We ran DFT-PBEsol on NiWSi (Pnma) and found that its heat of formation is -0.43 eV/atom. When Mg2Cd3Se2Te3 (I-4m2) is calculated with optPBE-vdW (remark: doubtful: it includes the strain energy of another functional's geometry), the heat of formation is -0.69 eV/atom. We ran DFT-r2SCAN on Ti2V2O7 (P-1) and found that its heat of formation is -2.96 eV/atom. We ran DFT-PBEsol on Ni4Ru (Immm) and found that its heat of formation is 0.07 eV/atom. When Al2IrCd (Cmcm) is calculated with SOGGA, the heat of formation is -0.37 eV/atom. We ran DFT-PBEsol on AlRh2Ta (P4/mmm) and found that its heat of formation is -0.81 eV/atom. When Sb2CrS6 (C2/m) is calculated with DFT-HSE06 (remark: doubtful: it includes the strain energy of another functional's geometry), the heat of formation is -0.35 eV/atom. When SnGaCu (R-3m) is calculated with PET-OMAD-S (machine-learned potential), the heat of formation is -0.04 eV/atom.